Calculated properties

RbF(100) [Fm-3m] on Bi₂OS₂(001) [P4/nmm] / r2SCAN+rVV10 / work of separation 0.360 J/m² / shortest distance across 3.29 Å / interface dipole -1.59 eV
ZrSSe/Mo₀.₅W₀.₅Se₂ heterobilayer / r2SCAN+rVV10 with HSE06 band edges (remark: this method failed a lab check: barrier for holes) / hole barrier from the lower sheet into the upper 0.831 eV